DFT results

According to r2SCAN+rVV10, a rearranged form of fluorinated β-Ga2O3(010), with terminal F and bridging F, after replacing 4.4 O per nm² by 2 F each (1.37 nm² cell) (remark: a rebuilt layer, which a real surface needn't reach; from a provisional projection) has a mean ICOHP before surface modification of the Ga–F and Ga–O backbonds that stay unbroken (surface Ga that binds 1 of the added F atoms) of -4.65 eV and an average ICOHP of intact back bonds to F and O after modification, for surface Ga bonded to 1 added F of -4.83 eV.